Calculated properties

Within r2SCAN with semicore states, an O atom (bonded to 3 In and 1 Zn at 1.99 to 2.21 Å) (the lower in coupling of 2 such) in amorphous InGaZnO_x (In/Ga/Zn molar ratio 2/1/3) (defect-free, quenched sample 5) (remark: such values missed their lab check; a learned potential made the glass) is found to have an electric quadrupole coupling constant C_Q of the O-17 nucleus of -2.96 MHz.